We ran DFT-PBEsol on LiTaPt2 in P4/mmm and found that its density of electronic states g(E) within roughly 0.2 eV on either side of the Fermi level is 0.535 states/eV per atom, its arithmetic mean of the Voigt and Reuss shear moduli is 86.19 GPa, its Young's modulus E in the Hill approximation is 216.8 GPa, its second-order elastic constant C11 is 292.9 GPa, its second-order elastic constant C12 is 105.4 GPa and its second-order elastic constant C13 is 103.6 GPa.

We ran DFT-PBEsol on Ag₂Si₃ in P3̄m1, no. 164 and found that its density of electronic states g(E) within roughly 0.2 eV on either side of the Fermi level is 0.303 states/eV per atom.

We ran hybrid DFT (HSE06) on Cu₃RuNi in Imm2, no. 44 (+1.12% shear strain between [010] and [100]) and found that its density of electronic states g(E) within roughly 0.2 eV on either side of the Fermi level is 0.546 states/eV per atom, its strain energy per atom is 0.465 meV atom⁻¹ and its shearing stress is 1.184 GPa.

When NiVPt₂Ge₂ in P4̄m2, no. 115 is calculated with DFT (LDA), the density of electronic states g(E) within roughly 0.2 eV on either side of the Fermi level is 1.096 states/eV per atom, the spin polarization P close to the Fermi level is 12.38 % and the largest local magnetic moment (spin contribution) is 0.817 μ_B.